Computed values

Formula & System & Theory & Site spin magnetisation (Voronoi-cell integration) [electrons] & PAW-sphere s spin population of the atom [electrons] & net p-electron spin within the atom's projector augmented-wave sphere [electrons] & Atomic d spin population ρ$_{d}$ (PAW sphere) [electrons] \\
\hline
silicon & (Ga$_\text{Si}$–In$_\text{Si}$) defect complex, charge -1, spin 1/2, about C3v symmetry, nucleus: In with 3 Si at 2.52 Å and 1 Ga at 2.68 Å, part of the defect, 2.68 Å from the atom with the most spin & HSE06 & 0.233 & 0.014 & 0.243 & 0.014 \\